r2SCAN on HSE06 geometries run on cubic diamond (C), oxygen–vacancy pair (O_C–V_C), charge -1, spin 3/2, about Cs symmetry, nucleus: C with 3 C at 1.49 to 1.50 Å, 4.23 Å from the atom with the most spin, mean of 3 alike (remark: the ground state is unsure) finished: integrated spin magnetization in the atom's Voronoi volume = 0.523 electrons